DD-r²SCANH with spin-orbit coupling predicts that spinel CdAl2O4 in Fd-3m has a calculated band gap of 5.95 eV.
HSE06 gives rock-salt silver monoiodide a calculated band gap of 1.74 eV. In the lab, AgI (phase not stated) shows a band gap of 2.8 eV (direct).
r2SCAN predicts that NaLiTe in Pnma has a calculated band gap of 3.09 eV.
r²SCAN+rVV10 predicts that MgAuSb in P4/nmm has a calculated band gap of 0.00 eV.
r2SCAN gives BaAuGa in Pnma a calculated band gap of 0.00 eV.
HSE06+D3 predicts that GaAlSe2 in R3m has a calculated band gap of 1.74 eV.
HSE06 predicts that AgGaSnS4 in I-4 has a calculated band gap of 2.51 eV.
HSE06 predicts that Li2GeS3 in Cmc21 has a calculated band gap of 3.50 eV.
HSE06 gives cubic pyrochlore yttrium digermanate a calculated band gap of 5.19 eV.
r²SCAN+rVV10 gives cubic nickel diselenide a calculated band gap of 0.00 eV.
HSE06 predicts that RbSnBrCl2 in Pnma has a calculated band gap of 3.73 eV.
r²SCAN+rVV10 predicts that TlZn2TaO6 in R3 has a calculated band gap of 2.23 eV.